DFT results

compound  system  theory  remark  polarisation switching barrier [meV per formula unit]
cation-codoped polar orthorhombic HfO2 containing Si (3.12% of cation sites) and Ce (3.12% of cation sites)  fully relaxed at zero stress, one Hf30SiCeO64 special quasirandom structure, uniform switching path that exchanges the polar and spacer layers  DFT-LDA  not checked against measurements; another path to the same state is lower  102.9